Crystal	Space group	System	Method	Remark	Result
Hf2TiVO8	#21	-	PET-OMat-S (machine-learned potential)	doubtful: the cell and its end members may not have kept one structure	mixing enthalpy with respect to C222 Ti3VO8 and C222 Hf3VO8 9.952 meV/atom
B2AlAsSb2	#156	Ge dopant on an As site, 1/4 substitution	LDA	doubtful: it includes the strain energy of another functional's geometry	energy of substitution 1.06 eV
Au2Ag	P-3m1	(11-20) surface, 4.3 Å film	PBEsol	-	average nearest-neighbor distance 2.794 angstrom; separation of the film's two opposite outermost atomic planes 2.799 angstrom; shortest interatomic distance d_min 2.765 angstrom
ordered Sb2Se0.5Te2.5 (010)	#8	film thickness 6.3 Å	r²SCAN	-	work function 4.42 eV